Computed values

1. Mg-Pd compound MgPd$_{2}$ in Pnma, No. 62, (001) surface plane, 8.1 Å thick film: HSE06 calculated E$_{g}$ 0.00 eV
2. magnesium manganese chloride Mg$_{2}$MnCl$_{6}$ in C2/m, No. 12, 2D sheet, layer count 1: HISS calculated E$_{g}$ 6.03 eV
3. calcium fluoride CaF$_{2}$ in Fm-3m, No. 225: HSE06 calculated E$_{g}$ 9.35 eV [experimental value: band gap = 11.92 eV]
4. VGeO4 in I41md: PBEsol+DMFT calculated E$_{g}$ 0.71 eV
5. titanium chloride TiCl$_{3}$, 2D sheet: AM05 calculated E$_{g}$ 0.00 eV
6. calcium indium fluoride CaInF$_{6}$ in Fm-3m, No. 225: r2SCAN+D3(BJ) calculated E$_{g}$ 0.00 eV
7. MgZn$_{3}$S$_{2}$Se$_{2}$ in Pm, No. 6: WC calculated E$_{g}$ 1.88 eV
8. Pd-Au-In compound Pd$_{2}$Au$_{4}$In$_{3}$, thin (001)-oriented layer, roughly 8 angstroms thick, using the ordered phase's crystallographic axes, outermost indium atoms replaced by tin: HSE06 calculated E$_{g}$ 0.00 eV
9. Mg-La-Cu compound MgLa$_{2}$Cu$_{2}$ in P4/mbm, No. 127, (101) surface plane, 5.2 Å thick film: HSE06 calculated E$_{g}$ 0.00 eV
10. Ta-Mo compound TaMo$_{2}$ in P4/mmm, No. 123: LDA calculated E$_{g}$ 0.00 eV
11. PtNiAl2, (110) film, about 8 Å thick: HSEsol calculated E$_{g}$ 0.00 eV
12. lanthanum tantalum nitride La$_{3}$Ta$_{2}$N$_{6}$ in I4/mmm, No. 139: r2SCAN calculated E$_{g}$ 0.00 eV
13. Ga$_{6}$As$_{4}$PSb in P1, No. 1: HSE06 calculated E$_{g}$ 0.80 eV
14. Nb-Cu compound Nb$_{2}$Cu in I4/mcm, No. 140, (101) surface plane, 13.3 Å thick film: r2SCAN+SOC calculated E$_{g}$ 0.00 eV
15. cesium rhodium nickel sulfide Cs$_{2}$Rh$_{2}$NiS$_{4}$, thin (110)-oriented layer, roughly 8 angstroms thick, using the ordered phase's crystallographic axes, outermost sulfur atoms replaced by tellurium: r2SCAN calculated E$_{g}$ 0.00 eV
16. Zr$_{5}$NbB$_{4}$C in C2/m, No. 12: HSE06 calculated E$_{g}$ 0.00 eV